Calculated properties

Formula; System; Functional; Remark; Result
a free-standing (110) film of 4 cation layers cut from monoclinic (P21/c) Hf0.5Zr0.5O2; Hf and Zr in alternate planes, bare; r2SCAN on r2SCAN+rVV10 geometries; not checked against measurements; "E_surf (mean of both faces) 1.51 J/m²; energy difference E − E_m (m: bulk monoclinic P21/c phase) 897.8 meV per cation; ΔE_bulk of the parent phase relative to the m-phase (P21/c) 0.3 meV per cation; magnitude of the vacuum-level step across the film 0.02 eV"
free-standing (110) slab of polar orthorhombic (Pca21) HfO2 with 8 cation layers; polar c axis, coverage of 1 H2O per 36 Å² on each face; r2SCAN+rVV10; this method missed its lab check; "E_surf (mean of both faces, relative to the crystal and free H2O at 0 K) 1.02 J/m²; ΔE_ads per H2O vs. the bare slab (exothermic if negative) -2.396 eV"
free-standing (100) slab of polar orthorhombic (Pca21) ZrO2 with 6 cation layers; ε_biaxial = +3%, bare slab, polar axis ∥ [001]; PBEsol on r2SCAN+rVV10 geometries; "not checked against measurements; it may have no barrier to the lower form; only metastable"; "E_surf (mean of both faces, relative to the equally strained crystal) 1.52 J/m²; excess energy over the strain-free bulk monoclinic polymorph (P21/c) 576.6 meV per cation; magnitude of the vacuum-level step across the film 0.17 eV"